Calculated properties

We ran r2SCAN+rVV10 on the etch step (*Si)SiH2F + HF(g) + H2O(g) → *SiH + H2O(g) + SiH2F2(g) (HF breaking the last Si-Si back bond, with H2O as the proton's relay) on Si(111):H (1 H per top Si) (cell area 1.15 nm²) (remark: this method missed its lab check on barriers) and found that its activation barrier (from the adsorbed state) is 0.98 eV, its transition-state energy (relative to the separated reactants) is 0.14 eV and its reverse barrier (from the adsorbed products) is 1.82 eV. When Cr on Si's site in α-quartz SiO2 in P3221 is calculated with DD-RSH-CAM (remark: the carriers may be the host's own; a charge may not be stable; this method missed its lab check), the highest stable charge is 2 e. When AlH2Cp adsorbed on Al-terminated γ-TiAl(110) is calculated with detailed balance with unit sticking on optB88-vdW//rev-vdW-DF2 (remark: the same calculation in rev-vdW-DF2 missed its lab check on binding energies; a bond is so stretched that an adsorbate may be little more than its pieces; some starts fell apart, so it may be short-lived), the log10 of the desorption rate constant in s⁻¹ (200 °C) is -4.8, the log10 of the desorption rate constant in s⁻¹ (300 °C) is -0.9 and the log10 of the desorption rate constant in s⁻¹ (400 °C) is 1.8. When tetragonal SnAuCu in I4/mmm, no. 139 ((100)-oriented single crystal, current in the (100) plane at 90° to [010], completely diffuse boundary scattering at the surfaces) is calculated with r2SCAN + a Boltzmann size-effect model (remark: not checked against measurements; its bulk resistivity comes from a calculation that missed its lab check), the thin-film resistivity at 295 K (5 nm thick) is 25.9 μΩ cm, the thin-film resistivity at 295 K (10 nm thick) is 21.2 μΩ cm and the thin-film resistivity at 295 K (20 nm thick) is 18.5 μΩ cm. We ran LC-ωPBE-D3(BJ)/SMD//B3LYP-D4 on the aqueous cleavage of the Ge-Si bond of Ge(SiH3)(OH)2-SiH3 (a cluster model of SiGe) by F⁻ (4 further explicit waters, etchant at 1 mol/L, associative path) (remark: this method missed its lab check; ωB97M-V's barriers for Ge and SiGe are far above those from measured etch rates) and found that its Gibbs energy barrier at 25 °C (largest rise from the reactants or any minimum reached first) is 144.5 kJ/mol and its log10 of the Eyring rate per bond in s⁻¹ (25 °C, 1 mol/L of etchant) is -12.5. We ran hybrid DFT (HSE06) on N_O in amorphous In-Ga-Zn-O (In:Ga:Zn = 3:1:1) (where the host O had one 2.07 Å bond to Zn and three bonds to In of 2.12, 2.16 and 2.22 Å) (remark: a learned potential made the glass; not checked against measurements, and a related check on crystals missed; one site in one model) and found that its reaction energy of filling the O vacancy (negative if favourable) (from ½N2, charge 0 when empty and -1 when filled, Fermi level at the conduction band minimum) is 0.12 eV and its reaction energy of filling the O vacancy (negative if favourable) (from ½N2, charge +2 when empty and -1 when filled, Fermi level at the conduction band minimum) is 0.07 eV. We ran a collision-limit estimate on ωB97M-V//PBE0-D3(BJ) on the gas-phase reaction AlF(OH)2 → AlF(OH) + OH (remark: not checked against measurements) and found that its log10 of an upper bound on the high-pressure rate constant in s⁻¹ (200 °C) is -41.3, its log10 of an upper bound on the high-pressure rate constant in s⁻¹ (300 °C) is -31.0 and its log10 of an upper bound on the high-pressure rate constant in s⁻¹ (400 °C) is -23.8. We ran DFT (r2SCAN) on a substitutional ruthenium impurity at the gallium site (Ru(Ga)) in wurtzite gallium nitride (total magnetic moment 1 μB for q = +2 and 0 μB for q = +1) (remark: such energies were too low in their lab check) and found that its vertical emission energy if radiative (electron capture at charge +2) is 1.76 eV and its vertical photoionization energy (hole release from charge +2) is 0.60 eV. We ran r2SCAN+rVV10 on acetic acid adsorbed on chlorinated rutile TiO2(110), with 2.6 terminal Cl and 2.6 bridging Cl per nm² (associative (non-dissociative) adsorption at 0.87 nm⁻²) and found that its shortest bond from adsorbate O to surface Ti is 2.19 Å, its shortest hydrogen bond (O-H···Cl, from the adsorbate's H to the acceptor) is 2.09 Å, its largest change in O-H bond length on adsorption is 0.032 Å, its largest change in C-O bond length on adsorption is 0.019 Å and its largest change in C-C bond length on adsorption is -0.014 Å. We ran harmonic transition-state theory on RPBE//rev-vdW-DF2 on the decomposition of adsorbed Ta(NH₂)Cl₃ to adsorbed Ta(NH₂)Cl₂ and adsorbed Cl on the nitrogen-terminated (101̄1) face of ε-TaN (remark: no saddle was found on the path) and found that its log10 of the forward rate constant in s⁻¹ (200 °C) is 13.0, its log10 of the forward rate constant in s⁻¹ (300 °C) is 13.1, its log10 of the forward rate constant in s⁻¹ (400 °C) is 13.1 and its log10 of the backward rate constant in s⁻¹ (300 °C, per site at unit coverages) is 6.3. We ran DFT (r2SCAN) on B on Mg's site next to interstitial H in MgO in Fm-3m (charge +2) and found that its Bader charge of Mg (mean over 2 atoms 3.2 Å from the defect's centre) is 1.66 e and its Bader charge of O (one atom 3.6 Å from the defect's centre) is -1.66 e. When Cu at the Ru(0001)/Ti(0001) coincidence interface (substituting on the most compressed Ru site, one solute atom per 1.01 nm², matched at 16:13 surface cells, rotated by 13.9°, Ti strained by 2.2% and 2.2%) is calculated with DFT (r2SCAN) (remark: not checked against measurements; an idealized interface, with no sites tried inside the Ti), the segregation energy from a substitutional site in bulk Ru (negative if bound) is -0.29 eV. When O⁺ fragment ion production via e⁻ + MoO₂FCl → MoOFCl + O⁺ + 2e⁻ in the gas phase is calculated with B2GP-PLYP-D3(BJ)//ωB97X-D3(BJ) (remark: not checked against measurements), the thermochemical threshold energy at 0 K is 20.14 eV. We ran r2SCAN+rVV10//rev-vdW-DF2 on the reaction BHCl2* → BHCl* + Cl* on Ir(111) (remark: the same calculation in rev-vdW-DF2 missed its lab check) and found that its activation barrier from the adsorbed reactant is 0.09 eV and its energy of the transition state relative to the gas-phase reactant is -1.52 eV. We ran hybrid DFT (HSE06) on the hydrogen–vacancy complex (Hᵢ–V(Si)) in 3C-silicon carbide in F4̄3m, no. 216 (3C polytype, charge 0, spin 3/2, about C3v symmetry, nucleus: C with 4 Si at 1.88 to 1.89 Å, 2.91 Å from the atom with the most spin, mean of 6 alike) (remark: a state with opposed spins is lower; not HSE06's ground state) and found that its isotropic ¹³C hyperfine coupling a is 6.03 MHz, its axial ¹³C hyperfine coupling b (A∥ = a + 2b) is 1.56 MHz, its net spin on the atom (in its Voronoi cell) is 0.041 electrons, its net s spin on the atom (in its PAW sphere) is 0.003 electrons and its net p spin on the atom (in its PAW sphere) is 0.023 electrons. When the reaction APTES → C9H22NO3Si* + H* (by C-H scission; APTES = (3-aminopropyl)triethoxysilane) on bare tungsten(110) (surface cell area 1.13 nm²) is calculated with RPBE//r2SCAN+rVV10 (remark: not checked against measurements), the reaction energy (from the separated reactants to the adsorbed products, with the surface annealed) is -0.29 eV. When antipolar o-ZrO₂ (Pbca) (epitaxially strained to the (111) plane of the polar phase at +2% biaxial strain, in its own lowest-energy orientation) is calculated with DFT-LDA (remark: not checked against measurements), the shortest edge of the pseudocubic cell is 5.040 Å, the middle edge of the pseudocubic cell is 5.067 Å and the longest edge of the pseudocubic cell is 5.253 Å. We ran transition-state theory on rev-vdW-DF2//r2SCAN+rVV10 (no better than guessing on published processes) on the initial uptake of bis(acetylacetonato)dioxomolybdenum with no inhibitor on bare Mo(110) vs. AlN(0001) with every outermost Al atom capped, NH₂:NH₃ = 3:1 (partial pressure of the precursor: 10 Pa) (remark: this method missed its lab check on sticking probabilities; first steps on ideal surfaces, not a film's selectivity; the limits are for a further step that takes 1 s or no time; this approach missed its lab check on selectivity; uptake on AlN may be too high; uptake on Mo(110) may be too high) and found that its lower limit of log10 of the uptake rate on Mo(110) over that on AlN (150 °C) is 13.8, its lower limit of log10 of the uptake rate on Mo(110) over that on AlN (250 °C) is 12.7, its lower limit of log10 of the uptake rate on Mo(110) over that on AlN (350 °C) is 11.9, its upper limit of log10 of the uptake rate on Mo(110) over that on AlN (150 °C) is 17.0, its upper limit of log10 of the uptake rate on Mo(110) over that on AlN (250 °C) is 17.5 and its upper limit of log10 of the uptake rate on Mo(110) over that on AlN (350 °C) is 15.9. When the etch step *Ni + *OH + HBr(g) → *Ni-Br + H2O(g) (HBr turning OH into H2O; once the site has reacted with 1 HBr) on clean NiO(100) (1.38 nm² supercell) is calculated with r2SCAN+rVV10 (remark: no Hubbard U), the zero-point correction to the activation barrier (from the adsorbed state) is -0.06 eV, the zero-point correction to the transition-state energy (relative to the separated reactants) is -0.03 eV, the zero-point correction to the adsorption energy before reaction is 0.03 eV and the zero-point correction to the reaction energy (from the separated reactants to the separated products) is 0.07 eV. We ran DFT (r2SCAN) on wurtzite GaN alloyed with Zn and Si at 25% and 25% of the cation sites, respectively (0 GPa, Ga₂₄Zn₁₂Si₁₂N₄₈ quasirandom supercell, single configuration, one polar domain) (remark: the same calculation in r2SCAN+rVV10 missed its lab check) and found that its piezoelectric constant d33 is 2.5 pm/V, its piezoelectric constant d31 is -1.2 pm/V, its piezoelectric constant d15 is -2.6 pm/V and its piezoelectric constant d33,f of a clamped film (along c) is 1.85 pm/V. When a metal with a share of the trapped electrons at an O vacancy holding one H (charge -1; with two electrons trapped on metals) in amorphous ternary oxide containing indium and gallium in a mole ratio of 3 to 1 is calculated with LAK on r2SCAN geometries (remark: such values missed their lab check, which had only other elements; a learned potential made the glass; most sites may ionize in a larger cell; some sites include a lasting rearrangement of the glass; most sites are probably less stable than at charge +1), the size of the quadrupole coupling C_Q of ¹¹⁵In (mean over 11 sites where that is In) is 304 MHz, the size of the quadrupole coupling C_Q of ¹¹⁵In (lowest of 11 sites where that is In) is 150 MHz, the size of the quadrupole coupling C_Q of ¹¹⁵In (highest of 11 sites where that is In) is 495 MHz and the scatter (1σ) of the size of the quadrupole coupling C_Q of ¹¹⁵In (over 11 sites where that is In) is 107 MHz. When aqueous [Cu(H2O)4]⁺ (tetrahedral, singlet) is calculated with ωB97M-V/SMD//B3LYP-D4 with no outer waters, the intrinsic atomic orbital charge on Cu is 0.76 e, the mean intrinsic atomic orbital charge per water ligand is 0.06 e and the intrinsic atomic orbital charge on the most positive H is 0.430 e. When gaseous Mg(tBu)Cl (name: (tert-butyl)chloromagnesium) is calculated with ωB97M-V//ωB97X-D3(BJ), the C 2p share of the orbital emptied by vertical ionization is 60 %, the H 1s share of the orbital emptied by vertical ionization is 19 %, the Mg 3s share of the orbital emptied by vertical ionization is 10 %, the Cl 3p share of the orbital emptied by vertical ionization is 4 % and the root-mean-square radius of the orbital emptied by vertical ionization is 1.8 Å. When a Si atom (in C3H7Cl2Si; bonded to C and 2 Cl, and to Ti of the surface) of reacted Si(nPr)Cl3 (split into C3H7Cl2Si (on Ti) and Cl (on Ti)) on clean TiN(100) (surface coverage 0.86 nm⁻²) is calculated with RPBE ΔSCF on r2SCAN+rVV10 geometries (remark: not checked against measurements; other products may be lower), the core-level Si 2p3/2 binding-energy shift (relative to Si bonded to C and 3 Cl in gaseous Si(nPr)Cl3, after adding the adsorbate-free surface's work function) is -4.99 eV.